Computed values

When a Ga atom (bonded to 4 O at 1.79 to 1.93 Å) in a-Ga-Zn-O (cation ratio Ga:Zn = 1:5) (non-defective cell, melt-quench realization 7) is calculated with LAK on r2SCAN geometries (remark: such values missed their lab check; a learned potential made the glass), the quadrupole coupling C_Q of ⁷¹Ga is -22.7 MHz.

We ran LAK on r2SCAN geometries on a Ga atom (bonded to 4 O; 2.58 Å from the defect) at an O vacancy (charge +2; the missing O was bonded to 1 In and 2 Ga; nearest metals In at 1.9 Å, Ga at 2.5 Å, Ga at 2.6 Å, Ga at 3.0 Å and Ga at 3.3 Å) in amorphous mixed oxide of indium, gallium and zinc in the atomic proportions 2:3:1 (remark: such values missed their lab check; a learned potential made the glass) and found that its quadrupole coupling C_Q of ⁷¹Ga is 13.7 MHz.

When a Ga atom (with a share of the trapped electrons; neighbours O at 1.88, 1.93 and 1.95 Å; nearest metal Zn at 2.42 Å; 2.78 Å from the defect) at interstitial H (charge -1; as a hydroxyl; nearest metals Ga at 2.4 Å, Ga at 2.6 Å, Ga at 2.8 Å, Ga at 2.9 Å and Ga at 3.1 Å) in amorphous Ga-Zn oxide (Ga:Zn = 2:1) is calculated with r²SCAN (remark: such values missed their lab check; a learned potential made the glass; metals trap two of the electrons), the quadrupole coupling C_Q of ⁷¹Ga is -24.0 MHz and the field-gradient asymmetry η is 0.20.

We ran HSE06 on r2SCAN geometries on a Ga atom (bonded to 4 O; 2.63 Å from the defect) at interstitial H (charge +1; as a hydroxyl; nearest metals Ga at 2.4 Å, Ga at 2.6 Å, Ga at 2.7 Å, In at 2.8 Å and In at 2.9 Å) in amorphous In-Ga oxide (In:Ga = 1:5) (remark: such values missed their lab check; a learned potential made the glass) and found that its quadrupole coupling C_Q of ⁷¹Ga is 12.8 MHz.

When a Ga atom (bonded to 5 O; 2.66 Å from the defect) at interstitial H (charge +1; as a hydroxyl; nearest metals Ga at 2.3 Å, Ga at 2.4 Å, Ga at 2.7 Å, Ga at 2.9 Å and Ga at 3.1 Å) in a-Ga-Zn-O (cation ratio Ga:Zn = 5:1) is calculated with LAK on r2SCAN geometries (remark: such values missed their lab check; a learned potential made the glass), the quadrupole coupling C_Q of ⁷¹Ga is -22.8 MHz.

When a Ga atom (bonded to 4 O; 3.72 Å from the defect) at interstitial H (charge +1; as a hydroxyl; nearest metals Ga at 2.4 Å, Zn at 2.6 Å, Zn at 2.6 Å, Ga at 2.6 Å and Zn at 2.7 Å) in amorphous Ga-Zn oxide (Ga:Zn = 1:1) is calculated with LAK on r2SCAN geometries (remark: such values missed their lab check; a learned potential made the glass), the quadrupole coupling C_Q of ⁷¹Ga is -16.8 MHz.

We ran r²SCAN on a Ga atom (bonded to 5 O; 2.42 Å from the defect) at interstitial H (charge -1; as a hydroxyl; nearest metals Ga at 2.4 Å, Ga at 2.5 Å, In at 2.5 Å, Ga at 3.3 Å and Ga at 3.5 Å) in amorphous mixed oxide of indium, gallium and zinc in the atomic proportions 1:4:1 (remark: such values missed their lab check; a learned potential made the glass; the structure isn't a minimum in HSE06; metals trap two of the electrons, and in HSE06 such forms are almost never as stable as charge +1; includes a lasting rearrangement of the glass) and found that its quadrupole coupling C_Q of ⁷¹Ga is -10.3 MHz and its field-gradient asymmetry η is 0.68.

When a Ga atom (bonded to 4 O; 3.64 Å from the defect) at an O vacancy (charge +2; the missing O was bonded to 3 In; nearest metals In at 2.2 Å, In at 2.3 Å, In at 2.4 Å, Ga at 3.6 Å and Ga at 3.8 Å) in a-In-Ga-O (cation ratio In:Ga = 3:1) is calculated with LAK on r2SCAN geometries (remark: such values missed their lab check; a learned potential made the glass; includes a lasting rearrangement of the glass; the sign means little, as η is near 1), the quadrupole coupling C_Q of ⁷¹Ga is -12.4 MHz.

We ran HSE06 on r2SCAN geometries on a Ga atom (bonded to 4 O; 3.96 Å from the defect) at an O vacancy holding one H (charge -1; as H on metal; the missing O was bonded to 4 In; nearest metals In at 1.8 Å, In at 2.1 Å, In at 2.5 Å, In at 2.5 Å and Ga at 3.4 Å) in amorphous mixed oxide of indium, gallium and zinc in the atomic proportions 4:1:1 (remark: such values missed their lab check; a learned potential made the glass; it may ionize in a larger cell; metals trap two of the electrons, and in HSE06 such forms are almost never as stable as charge +1) and found that its quadrupole coupling C_Q of ⁷¹Ga is 8.3 MHz.

We ran HSE06 on r2SCAN geometries on a Ga atom (bonded to 6 O; to 5 O without the defect; 3.88 Å from the defect) at an O vacancy holding one H (charge -1; as H on metal; the missing O was bonded to 3 In and 1 Ga; nearest metals Ga at 1.8 Å, In at 2.2 Å, In at 2.4 Å, In at 2.7 Å and Ga at 2.8 Å) in a-In-Ga-O (cation ratio In:Ga = 1:2) (remark: such values missed their lab check; a learned potential made the glass; metals trap two of the electrons, and in HSE06 such forms are almost never as stable as charge +1; includes a lasting rearrangement of the glass) and found that its quadrupole coupling C_Q of ⁷¹Ga is -11.0 MHz.

When a Ga atom (bonded to 4 O; 2.72 Å from the defect) at interstitial H (charge -1; as a hydroxyl; nearest metals Zn at 2.5 Å, Zn at 2.6 Å, Ga at 2.7 Å, Zn at 2.7 Å and Ga at 2.7 Å) in a-Ga-Zn-O (cation ratio Ga:Zn = 1:2) is calculated with HSE06 on r2SCAN geometries (remark: such values missed their lab check; a learned potential made the glass; metals trap two of the electrons, and in HSE06 such forms are almost never as stable as charge +1; includes a lasting rearrangement of the glass), the quadrupole coupling C_Q of ⁷¹Ga is 19.5 MHz.

We ran r²SCAN on a Ga atom (bonded to 4 O; 3.17 Å from the defect) at interstitial H (charge -1; as H on metal; nearest metals In at 1.8 Å, In at 1.9 Å, Zn at 3.0 Å, In at 3.2 Å and Ga at 3.2 Å) in amorphous mixed oxide of indium, gallium and zinc in the atomic proportions 3:2:1 (remark: such values missed their lab check; a learned potential made the glass; usually not the lowest form at this charge; includes a lasting rearrangement of the glass) and found that its quadrupole coupling C_Q of ⁷¹Ga is -16.4 MHz and its field-gradient asymmetry η is 0.37.

When a Ga atom (bonded to 4 O at 1.86 to 1.92 Å) in amorphous Ga2O3 (defect-free, quenched sample 7) is calculated with LAK on r2SCAN geometries (remark: such values missed their lab check; a learned potential made the glass), the quadrupole coupling C_Q of ⁷¹Ga is 14.0 MHz.

When a Ga atom (bonded to 4 O; 3.05 Å from the defect) at an O vacancy holding two H (charge 0; as two H on metals; the missing O was bonded to 2 In and 1 Zn; nearest metals Zn at 2.0 Å, In at 2.1 Å, Zn at 2.9 Å, In at 3.1 Å and Zn at 3.4 Å) in amorphous mixed oxide of indium, gallium and zinc in the atomic proportions 2:1:2 is calculated with LAK on r2SCAN geometries (remark: such values missed their lab check; a learned potential made the glass; includes a lasting rearrangement of the glass), the quadrupole coupling C_Q of ⁷¹Ga is 11.3 MHz.

When a Ga atom (bonded to 4 O; to 5 O without the defect; 2.32 Å from the defect) at an O vacancy (charge 0; the missing O was bonded to 1 In, 1 Ga and 2 Zn; nearest metals Zn at 1.6 Å, Zn at 1.6 Å, In at 2.0 Å, Ga at 2.3 Å and Zn at 3.3 Å) in amorphous mixed oxide of indium, gallium and zinc in the atomic proportions 2:1:3 is calculated with r²SCAN (remark: such values missed their lab check; a learned potential made the glass), the quadrupole coupling C_Q of ⁷¹Ga is -23.3 MHz and the field-gradient asymmetry η is 0.44.

We ran r²SCAN on a Ga atom (bonded to 4 O; 1.79 Å from the defect) at an O vacancy (charge +2; the missing O was bonded to 1 In and 2 Ga; nearest metals Ga at 1.7 Å, Ga at 1.8 Å, In at 2.1 Å, Ga at 2.9 Å and Ga at 3.2 Å) in a-In-Ga-O (cation ratio In:Ga = 1:1) (remark: such values missed their lab check; a learned potential made the glass; includes a lasting rearrangement of the glass) and found that its quadrupole coupling C_Q of ⁷¹Ga is -12.3 MHz and its field-gradient asymmetry η is 0.72.

We ran r²SCAN on a Ga atom (bonded to 4 O; 2.83 Å from the defect) at an O vacancy (charge 0; the missing O was bonded to 1 In and 2 Ga; nearest metals Ga at 1.8 Å, In at 1.8 Å, Ga at 2.8 Å, Ga at 3.3 Å and Zn at 3.3 Å) in amorphous In-Ga-Zn oxide (In:Ga:Zn = 1:3:2) (remark: such values missed their lab check; a learned potential made the glass) and found that its quadrupole coupling C_Q of ⁷¹Ga is -13.1 MHz and its field-gradient asymmetry η is 0.48.

When a Ga atom (bonded to 4 O; 1.93 Å from the defect) at an O vacancy with one H 4.3 Å away (charge +1; as H on metal; the missing O was bonded to 2 In and 1 Ga; the metals nearest to the vacant site are Ga at 1.9 Å, In at 2.4 Å, In at 2.9 Å, Zn at 3.3 Å and Zn at 4.0 Å) in amorphous InGaZnO4 of low density (4.75 g/cm³) is calculated with r²SCAN (remark: such values missed their lab check; a learned potential made the glass), the quadrupole coupling C_Q of ⁷¹Ga is 20.5 MHz and the field-gradient asymmetry η is 0.36.

When a Ga atom (bonded to 4 O; 2.76 Å from the defect) at interstitial H (charge -1; as a hydroxyl; nearest metals Ga at 2.4 Å, In at 2.6 Å, Ga at 2.8 Å, In at 3.0 Å and In at 3.1 Å) in a-In-Ga-O (cation ratio In:Ga = 2:1) is calculated with LAK on r2SCAN geometries (remark: such values missed their lab check; a learned potential made the glass; metals trap two of the electrons, and in HSE06 such forms are almost never as stable as charge +1), the quadrupole coupling C_Q of ⁷¹Ga is -16.4 MHz.

We ran HSE06 on r2SCAN geometries on a Ga atom (bonded to 5 O; 3.83 Å from the defect) at an O vacancy (charge +2; the missing O was bonded to 2 In, 1 Ga and 1 Zn; nearest metals Ga at 2.1 Å, In at 2.3 Å, Zn at 2.6 Å, In at 3.1 Å and Zn at 3.3 Å) in amorphous In-Ga-Zn oxide (In:Ga:Zn = 1:2:1) (remark: such values missed their lab check; a learned potential made the glass) and found that its quadrupole coupling C_Q of ⁷¹Ga is 11.6 MHz.

When a Ga atom (bonded to 5 O at 1.82 to 2.19 Å) in amorphous mixed oxide of indium, gallium and zinc in the atomic proportions 5:1:3 (non-defective cell, melt-quench realization 6) is calculated with r2SCAN with semicore states (remark: such values missed their lab check; a learned potential made the glass), the quadrupole coupling C_Q of ⁷¹Ga is 11.7 MHz.